Compound, Symmetry, Functional, Remark, Result
CsW2(NO2)F14, #2, r2SCAN+rVV10, -, E_f -2.50 eV atom⁻¹
Pb3Mn2V2SiO12, #142, r2SCAN+U, the magnetic order is undecided, maximum on-site magnetic moment 4.23 μ_B; magnetic polarization J 0.44 T; FM stabilisation energy against the most favourable competing order 0.0 meV per magnetic atom